DFT results

Formula	Symmetry	Case	Method	Remark	Result
CCCH₂CHC(O)O adsorbed on the Ir(100) surface	-	-	optB88-vdW//rev-vdW-DF2	the same calculation in rev-vdW-DF2 missed its lab check	formation energy (against CH4(g), H2O(g) and H2(g)) 5.13 eV
atomic Ni adsorbed on Al/Ni-terminated NiAl(110) precovered with 4.3 Al(CH3) per nm²	-	0.94 nm² of surface per periodic cell	optB88-vdW//rev-vdW-DF2	the same calculation in rev-vdW-DF2 missed its lab check on clean surfaces	formation energy (against Ni(s)) -0.53 eV; change in adsorption energy from the clean surface (positive if weaker) -1.44 eV
RuSi (ruthenium monosilicide)	Pm3̄m	neutral vacant Ru site	r2SCAN meta-GGA	not checked against measurements	formation energy (against bulk Ru) 1.98 eV
Mo/N-terminated β-Mo₂N(001) with adsorbed MoP(PF₃)₂	-	-	rev-vdW-DF2	this method missed its lab check	formation energy (against Mo(s), HF(g), PH3(g) and H2(g)) -6.63 eV
O vacancy near the interface of HfO2/SiO2 on Si(001) (model 2)	-	2.0 Å into the amorphous HfO2 from interface 3, the second interface of SiO2 with HfO2, at a site bonded to 3 Hf, Fermi level at the VBM of Si, against O2 molecules	HISS	one site in one model; a nearby site is lower; a lower state of another sort isn't counted; not checked against measurements	formation energy (charge +1) 6.01 eV
Al-for-Si substitution in the near-interface region of SiO₂ on polar-oriented 4H-SiC	-	1.3 Å into the amorphous SiO2 from interface 2, the C face, (000-1), of 4H-SiC against SiO2, at a site bonded to 1 C + 3 O, Fermi level at the VBM of 4H-SiC, against fcc Al and Si	HISS	one site in one model; a hybrid's energy for a metal is a doubtful reference; not checked against measurements	formation energy (charge +1) 1.84 eV; formation energy (charge 0) 2.21 eV; formation energy (charge -1) 2.88 eV
COOH* on CO-precovered Rh(211), 5.6 CO nm⁻²	-	1.07 nm² of surface per periodic cell	r2SCAN+rVV10//rev-vdW-DF2	the same calculation in rev-vdW-DF2 missed its lab check on clean surfaces; the slab's lower magnetic state isn't used	formation energy (against H2O(g), CH4(g) and H2(g)) 1.17 eV; change in adsorption energy from the clean surface (positive if weaker) 0.12 eV
SiHN(C(CH3)(NCH3))(CH3) adsorbed on Co/Si-terminated CoSi2(110)	-	-	RPBE//rev-vdW-DF2	the same calculation in rev-vdW-DF2 missed its lab check	formation energy (against CH4(g), NH3(g), SiH4(g) and H2(g)) 4.94 eV
H at an interstitial site in amorphous In-Mg-Zn oxide (In:Mg:Zn = 3:1:2 at. ratio)	-	averaged over sites, Fermi level at E_C, chemical potential from ½H₂	DD-PBE0	a learned potential made the glass; not checked against measurements; some of its traps are shallow in r2SCAN, and may ionise in a larger cell	formation energy (charge -1) 0.24 eV
CCHCH₂CHCCHCH₂CO adsorbed on the Pt(111) surface	-	-	r2SCAN+rVV10//rev-vdW-DF2	the same calculation in rev-vdW-DF2 missed its lab check	formation energy (against CH4(g), H2O(g) and H2(g)) 7.96 eV
V_Al near the interfaces of SiO₂ on polar-terminated Al₀.₂₅Ga₀.₇₅N	-	3.9 Å into the Al0.25Ga0.75N from interface 2, the N face, (000-1), of Al0.25Ga0.75N against SiO2, at a site bonded to 4 N, Fermi level at the VBM of Al0.25Ga0.75N, against fcc Al	HSE06 hybrid DFT	one site in one model; a broken-symmetry spin state; a hybrid's energy for a metal is a doubtful reference; not checked against measurements	formation energy (charge +1) 8.80 eV
adsorbed CH₃CNCH₃ on Al-terminated Ni₂Al₃(101̄1)	-	-	optB88-vdW//rev-vdW-DF2	the same calculation in rev-vdW-DF2 missed its lab check	formation energy (against CH4(g), NH3(g) and H2(g)) 1.47 eV